formula & method & remark & result \\
\hline
Ibam Ba2ZnAs2(010) on F-43m GaN(110) & r²SCAN+rVV10 & - & interfacial work of separation 0.999 J m⁻²; shortest distance across the interface 2.36 Å; interfacial dipole -1.99 eV \\
P63/mmc K3As(0001) on Pnma Ca2Si(100) & r²SCAN+rVV10 with HSE06 band edges & - & VBO (K₃As relative to Ca₂Si) -1.14 eV; CBO (K₃As relative to Ca₂Si) -1.09 eV \\
bilayer TaRuTe₄ & r²SCAN+rVV10 & this method failed a lab check: work of separation & work of adhesion 0.355 J m⁻² \\
tetragonal TiAl₃(112) deposited on rhombohedral Mo₃Te₄(10-11) & r²SCAN+rVV10 & - & interfacial work of separation 1.46 J m⁻²; shortest distance across the interface 2.75 Å; Φ(TiAl₃) − Φ(Mo₃Te₄) -0.768 eV \\
orthorhombic V₃B₄(001) deposited on orthorhombic GdScO₃(001) & r²SCAN+rVV10 with HSE06 band edges & this method failed a lab check: a barrier's change between two metals on one substrate; 4f levels left out & Schottky barrier Φ_n 2.53 eV; Schottky barrier Φ_p 3.75 eV \\
Pnma NiSi(011) on I4/mcm Ta2Ni(101) & r²SCAN+rVV10 & - & interfacial work of separation 4.99 J m⁻²; shortest distance across the interface 2.16 Å; Φ(NiSi) − Φ(Ta₂Ni) 0.384 eV \\
cubic MgAg(100) deposited on tetragonal Cu₂WS₄(001) & r²SCAN+rVV10 & - & shortest distance across the interface 2.48 Å; interfacial dipole -0.995 eV \\
hexagonal Cd(10-11) deposited on orthorhombic MgTi₂O₅(001) & r²SCAN+rVV10 & this method failed a lab check: work of separation & interfacial work of separation 0.640 J m⁻² \\
rhombohedral YOF(0001) deposited on cubic BP(110), coincidence cell 3 & r²SCAN+rVV10 & - & interfacial work of separation 0.408 J m⁻²; shortest distance across the interface 1.48 Å; interfacial dipole -1.10 eV \\
orthorhombic TaB(001) deposited on rhombohedral GeSb₂Te₄(0001) & r²SCAN+rVV10 & this method failed a lab check: work of separation & interfacial work of separation 1.51 J m⁻² \\
C2/m CuAl(001) on R-3m NaInS2(10-14) & r²SCAN+rVV10 & this method failed a lab check: work of separation & interfacial work of separation 1.13 J m⁻² \\
tetragonal ZnSb₂O₆(101)/orthorhombic Si₂N₂O(110) stack & r²SCAN+rVV10 with HSE06 band edges & - & VBO (ZnSb₂O₆ relative to Si₂N₂O) -1.47 eV; CBO (ZnSb₂O₆ relative to Si₂N₂O) -5.30 eV \\
cubic GaN(110)/cubic Xe(110) stack & r²SCAN+rVV10 with HSE06 band edges & - & VBO (GaN relative to Xe) 2.12 eV; CBO (GaN relative to Xe) -1.84 eV \\
orthorhombic K₂PtS₂(011) deposited on trigonal Te(10-10), coincidence cell 2 & r²SCAN+rVV10 & - & interfacial work of separation 0.351 J m⁻²; shortest distance across the interface 3.35 Å; interfacial dipole -1.18 eV \\
1L-PbFI/1L-SnS₂ & r²SCAN+rVV10 with HSE06 band edges & - & CBO (PbFI relative to SnS₂) 0.797 eV \\
cubic BaO(100)/tetragonal SnO₂(100) stack, coincidence cell 2 & r²SCAN+rVV10 with HSE06 band edges & - & VBO (BaO relative to SnO₂) 2.84 eV; CBO (BaO relative to SnO₂) 3.21 eV \\